First-principles data

| crystal | system | functional | remark | reaction barrier with respect to the adsorbed initial state [eV] | energy of the transition state with respect to the infinitely separated reactants [eV] | transition-state energy relative to the adsorbed products [eV] | overall energy barrier including desorption (largest rise from any state to a subsequent one) [eV] |
|---|---|---|---|---|---|---|---|
| SiO2(101) (α-cristobalite, 4.9 single silanols/nm²) | reaction O-In(NMe2)2* + H2O → O-In(NMe2)(OH)* + HNMe2 (co-reactant's ligand exchange; following O-H* + In(NMe2)3 → O-In(NMe2)2* + HNMe2; the grafted In is bonded to one O and one OH of the surface), 1.63 nm² supercell | RPBE//r2SCAN+rVV10 | r2SCAN+rVV10 missed its lab check on barriers; a barrierless path may exist; a lower path may exist; the starting surface has a lower form | 0.24 | -0.06 | 0.38 | 0.24 |